Crystal  Symmetry  Case  experiment  Theory  Remark  Result
Lu2AsTe  P63/mmc, no. 194  -  -  rev-vdW-DF2  -  near-Fermi-level density of states (DOS, window half-width ≈ 0.2 eV) 0.418 states/eV per atom
Pd4CuIn  F-43m  -  -  HSE  -  near-Fermi-level density of states (DOS, window half-width ≈ 0.2 eV) 0.540 states/eV per atom
NiAs-type ScTe  -  -2.4% [11-20] uniaxial strain  -  r²SCAN  -  near-Fermi-level density of states (DOS, window half-width ≈ 0.2 eV) 0.767 states/eV per atom; avg. Fermi velocity v_F 3.131 10⁵ m/s; uniaxial tensile stress (negative in compression) -1.742 GPa
Sc2CuC2  C2/m, no. 12  -  -  MGGAC  -  near-Fermi-level density of states (DOS, window half-width ≈ 0.2 eV) 0.317 states/eV per atom
simple cubic Si  -  +2.25% (001) biaxial strain, out-of-plane dimension fixed  -  GGA-PBEsol  -  near-Fermi-level density of states (DOS, window half-width ≈ 0.2 eV) 0.439 states/eV per atom; avg. Fermi velocity v_F 13.04 10⁵ m/s
TiBi  Pm-3m, no. 221  -  -  HSE  -  near-Fermi-level density of states (DOS, window half-width ≈ 0.2 eV) 0.939 states/eV per atom; avg. Fermi velocity v_F 5.259 10⁵ m/s
Nb2TaAu2  I4/mmm, no. 139  -  -  r²SCAN+SOC  -  near-Fermi-level density of states (DOS, window half-width ≈ 0.2 eV) 0.660 states/eV per atom
cubic perovskite LaTiO3  -  -  -  r²SCAN  -  near-Fermi-level density of states (DOS, window half-width ≈ 0.2 eV) 0.407 states/eV per atom
K2TaBr6  Fm-3m, no. 225  ε_biax = +0.75% in the (001) plane  -  DFT-LDA  -  near-Fermi-level density of states (DOS, window half-width ≈ 0.2 eV) 0.933 states/eV per atom
CoFe  C2/m, no. 12  -  Fe0.5Co0.5 (alloy): ordered moment 2.9 μB (for Fe, neutron diffraction)  GGA-PBEsol  -  near-Fermi-level density of states (DOS, window half-width ≈ 0.2 eV) 1.762 states/eV per atom; avg. Fermi velocity v_F 2.273 10⁵ m/s; spin polarization near the Fermi level 21.99 %; largest local spin magnetic moment μ_spin 0.463 μ_B
ReZrSe4  Cmmm, no. 65  at the lattice parameters of ReTiSe4  -  GGA-PBEsol  -  near-Fermi-level density of states (DOS, window half-width ≈ 0.2 eV) 0.686 states/eV per atom
La2Fe2CoPtB4  C222, no. 21  -1.5% [001] uniaxial strain  -  GGA-PBEsol  -  near-Fermi-level density of states (DOS, window half-width ≈ 0.2 eV) 0.514 states/eV per atom; strain energy 3.024 meV/atom; uniaxial tensile stress (negative in compression) -4.662 GPa
RhSn2  I4/mcm, no. 140  ε_biax = +1% in the (001) plane  -  MGGAC  -  near-Fermi-level density of states (DOS, window half-width ≈ 0.2 eV) 0.361 states/eV per atom
TiNiZn5  P4/mmm, no. 123  +2.4% (001) biaxial strain, out-of-plane dimension fixed  -  GGA-PBEsol  -  near-Fermi-level density of states (DOS, window half-width ≈ 0.2 eV) 0.464 states/eV per atom; half-trace of the in-plane stress tensor (compression negative) 4.978 GPa
Ta2Co7  C2/m, no. 12  -  -  rMS-RPBEl  -  near-Fermi-level density of states (DOS, window half-width ≈ 0.2 eV) 0.918 states/eV per atom; spin polarization near the Fermi level -41.65 %; largest local spin magnetic moment μ_spin 1.408 μ_B
InBi  P4/nmm, no. 129  +1% [110] uniaxial strain  -  r²SCAN  doubtful: the k-mesh, or the interpolation on it, may be too coarse  near-Fermi-level density of states (DOS, window half-width ≈ 0.2 eV) 0.234 states/eV per atom; avg. Fermi velocity v_F 6.116 10⁵ m/s
AgAlSe2  R3m, no. 160  -  -  vdW-DF-cx  -  near-Fermi-level density of states (DOS, window half-width ≈ 0.2 eV) 0.147 states/eV per atom
SnSbSe2  P21/m, no. 11  -  -  DFT-LDA  -  near-Fermi-level density of states (DOS, window half-width ≈ 0.2 eV) 0.172 states/eV per atom
Ba2SrMnO6  Fm-3m, no. 225  -  -  r²SCAN  -  near-Fermi-level density of states (DOS, window half-width ≈ 0.2 eV) 0.929 states/eV per atom; spin polarization near the Fermi level 99.53 %; largest local spin magnetic moment μ_spin 2.284 μ_B
Ag7Al  P-1, no. 2  -  -  r²SCAN  -  near-Fermi-level density of states (DOS, window half-width ≈ 0.2 eV) 0.262 states/eV per atom
Fe3GaCd2  P4/mmm, no. 123  -  -  r²SCAN+SOC  -  near-Fermi-level density of states (DOS, window half-width ≈ 0.2 eV) 0.457 states/eV per atom; largest local spin magnetic moment μ_spin 2.911 μ_B; maximum absolute local orbital moment 0.054 μ_B
In7Te  Fm-3m  -1.6% uniaxial strain along [111]  -  GGA-PBEsol  doubtful: the k-mesh, or the interpolation on it, may be too coarse  near-Fermi-level density of states (DOS, window half-width ≈ 0.2 eV) 0.385 states/eV per atom; strain energy 1.339 meV/atom; uniaxial tensile stress (negative in compression) -0.977 GPa
Hf3NiP  Cmcm  -  -  WC  -  near-Fermi-level density of states (DOS, window half-width ≈ 0.2 eV) 0.498 states/eV per atom
Ti2NbN3  Immm, no. 71  -  -  LAK  -  near-Fermi-level density of states (DOS, window half-width ≈ 0.2 eV) 0.415 states/eV per atom